DFT results

ordered In0.5Al0.5P0.5As0.5 in P3m1, No. 156 by r²SCAN => lowest optical phonon at the zone centre (negative if imaginary) 64.73 cm⁻¹, mean lattice thermal conductivity at 300 K 36.96 W/(m K), lattice thermal conductivity across the c axis at 300 K 39.19 W/(m K), lattice thermal conductivity along the c axis at 300 K 32.49 W/(m K), mean lattice thermal conductivity at 300 K with a single isotope of each element 37.05 W/(m K)
LuHfSbO6 in P312, No. 149 by r2SCAN+D3(BJ) => lowest optical phonon at the zone centre (negative if imaginary) 82.90 cm⁻¹, mean electronic relative permittivity 3.921, long-wavelength refractive index (mean over directions) 1.980, birefringence (extraordinary less ordinary index) -0.164
BaLa2SnO6 in R3, No. 146, in the SrLa2SnO6 lattice by PBEsol => lowest optical phonon at the zone centre (negative if imaginary) 99.37 cm⁻¹
MgCd2Sn in P4/mmm, No. 123, in the MgAg2Sn lattice by PBEsol => lowest optical phonon at the zone centre (negative if imaginary) 80.76 cm⁻¹, resistivity from phonons at 300 K (in the basal plane) 4.926 μΩ cm, resistivity from phonons at 300 K (along c) 4.299 μΩ cm, electron-phonon coupling constant λ 0.363, electrons' mean free path at 300 K 18.78 nm
ScSbO4 in Cmmm, No. 65 by PBEsol => lowest optical phonon at the zone centre (negative if imaginary) 114.4 cm⁻¹, mean electronic relative permittivity 4.556, long-wavelength refractive index (mean over directions) 2.135
Mo3W5 in C2 by SevenNet-l3i5 (machine-learned potential) => lowest optical phonon at the zone centre (negative if imaginary) 104.2 cm⁻¹
Ga3AlP3N in Pmm2, No. 25 by r²SCAN => lowest optical phonon at the zone centre (negative if imaginary) 100.8 cm⁻¹
BaNiZn in P63/mmc by MACE-MPA-0 (machine-learned potential) => lowest optical phonon at the zone centre (negative if imaginary) 57.24 cm⁻¹
HgZn4SeTe4 in Cm by HSE06 => lowest optical phonon at the zone centre (negative if imaginary) 29.62 cm⁻¹
Al2CTe in P-4m2 by MACE-MPA-0 (machine-learned potential) (remark: doubtful: it relaxed to a cell whose proportions differ from the given one's by over 8%) => lowest optical phonon at the zone centre (negative if imaginary) 104.4 cm⁻¹
CrB-type YSi in Cmcm, +1.6% uniaxial strain along [100], other dimensions held by HSE06 => lowest optical phonon at the zone centre (negative if imaginary) 149.7 cm⁻¹
CaWO4 in I41/a, +1.12% shear strain between [110] and [001] by r²SCAN => lowest optical phonon at the zone centre (negative if imaginary) 84.76 cm⁻¹
TiPdGe in F-43m, -1.5% biaxial strain in the (110) plane by PBEsol => lowest optical phonon at the zone centre (negative if imaginary) 209.8 cm⁻¹
CsRbTeF6 in P3, No. 143, +1% (0001) biaxial strain by r²SCAN => lowest optical phonon at the zone centre (negative if imaginary) 40.14 cm⁻¹, mean electronic relative permittivity 2.346, long-wavelength refractive index (mean over directions) 1.532, birefringence (extraordinary less ordinary index) -0.052
W3Ir5 in Amm2 by HSE06 => lowest optical phonon at the zone centre (negative if imaginary) 103.4 cm⁻¹
ordered Mg0.5Cd0.5Te in Pmn21, No. 31 by r²SCAN => lowest optical phonon at the zone centre (negative if imaginary) 31.41 cm⁻¹, mean lattice thermal conductivity at 300 K 4.865 W/(m K), mean lattice thermal conductivity at 300 K with a single isotope of each element 4.971 W/(m K)
NiPdZn2As2 in P-4m2, No. 115 by PBEsol => lowest optical phonon at the zone centre (negative if imaginary) 70.46 cm⁻¹
InGaAl4Sb6 in P3m1, No. 156 by PBEsol => lowest optical phonon at the zone centre (negative if imaginary) 26.23 cm⁻¹, mean lattice thermal conductivity at 300 K 12.17 W/(m K), lattice thermal conductivity across the c axis at 300 K 14.32 W/(m K), mean lattice thermal conductivity at 300 K with a single isotope of each element 12.31 W/(m K)
Ca3PbS4 in P4/mmm, No. 123 by PBEsol => lowest optical phonon at the zone centre (negative if imaginary) 52.34 cm⁻¹
TiSiC2 in R3m, No. 160 by LDA => lowest optical phonon at the zone centre (negative if imaginary) 68.30 cm⁻¹
Zr2Ti2Ru in R-3m, No. 166 by r²SCAN => lowest optical phonon at the zone centre (negative if imaginary) 156.6 cm⁻¹
Sb2SSeTe in P21/m, No. 11 by MACE-MPA-0+D3(BJ) (machine-learned potential) => lowest optical phonon at the zone centre (negative if imaginary) 49.93 cm⁻¹
Ir2RhAl3 in Cmmm, -1% biaxial strain in the (001) plane by MACE-MPA-0 (machine-learned potential) => lowest optical phonon at the zone centre (negative if imaginary) 103.9 cm⁻¹
In6AlN7 in I-4m2, No. 119 by r²SCAN => lowest optical phonon at the zone centre (negative if imaginary) 64.28 cm⁻¹, mean lattice thermal conductivity at 300 K 58.66 W/(m K), lattice thermal conductivity across the c axis at 300 K 69.72 W/(m K), mean lattice thermal conductivity at 300 K with a single isotope of each element 59.11 W/(m K)